Computed values

With r2SCAN+rVV10, we obtain for PbSnTe$_{2}$ (R$\bar{3}$m) a ρ$_{calc}$ of 7.31 g cm⁻³, a ΔE vs. competing phases of 5 meV atom⁻¹ and a crystal binding energy relative to isolated atoms of 3.28 eV/atom.
With r²SCAN, we obtain for Ca$_{2}$SnGeTe$_{4}$ (Cm) a ρ$_{calc}$ of 5.06 g cm⁻³, a ΔE vs. competing phases of 27 meV atom⁻¹ and a crystal binding energy relative to isolated atoms of 3.57 eV/atom.
Calculations on Rb$_{2}$I$_{6}$BrCl (P1) with r2SCAN+rVV10 yield an E$_{f}$ of -0.79 eV/atom.
Calculations on CrS$_{2}$ (P4$_{2}$/mnm) with r2SCAN+rVV10 yield a net magnetization of 0.67 Bohr magnetons per atom.
With anisotropic Eliashberg theory in PBEsol, we obtain for PdTl$_{2}$ (I4/mcm) a superconducting transition temperature from anisotropic Eliashberg theory of 0.9 K. In the lab, it shows a superconducting temperature of 1.32 K (C16).
With r²SCAN, we obtain for ThSe2 (P21/m) a static dielectric constant of 15.4.
Calculations on Cs2ThCl6 (P-3m1) with HSE06 yield a theoretical band gap of 6.34 eV.
With r²SCAN, we obtain for RaAg$_{2}$Tl (Pmma) a net magnetization of 0.00 Bohr magnetons per atom.
Calculations on Cs2BiAuBr6 (Fm-3m) with r2SCAN+rVV10 yield a m*$_{DOS}$,e of 0.59 m_e, a minimum directional electron effective mass of 0.23 m_e, a largest principal value of the conduction-band effective mass tensor of 0.23 m_e, an interband spacing to the next-higher band at the electron band edge of 3.14 eV, a valence-band DOS effective mass of 0.84 m_e and a minimum eigenvalue of the hole effective-mass tensor of 0.30 m_e.
Calculations on CaMgSi (F$\bar{4}$3m) with r²SCAN yield a high-frequency dielectric constant ε$_{∞}$ of 10.92.
With r2SCAN with independent particles and HSE06's gap, where absorption reaches 1 per μm, we obtain for K$_{2}$Hg$_{3}$Sn$_{2}$F$_{12}$ (C2/m) (gap: HSE06, wavelength: 589, thickness: 500) (remark: by direct transitions alone, 0.13 eV above the indirect gap) an optical absorption edge taken at α = 1 μm⁻¹ of 3.44 eV.
With HSE06, we obtain for LuNbN$_{2}$ (P6$_{3}$/mmc) a theoretical band gap of 0.66 eV.